Calculated properties

When CO adsorbate on TiN(111) capped with a saturated NH layer in place of the next N layer (1.08 intact molecules per nm²) is calculated with vdW-DF2 (remark: an idealized termination; a bond of the surface opens), the shortest bond from adsorbate C to surface N is 1.22 Å.